Calculated properties

[MACE-MPA-0 (machine-learned potential)] HfNb9 (space group P4/mmm, tetragonal): volume = 18.7 Å³/atom
[r²SCAN] Ba4Bi2S (space group I4/mmm) (remark: doubtful: two programs disagree under PBEsol): mean electron mass = 0.30 m_e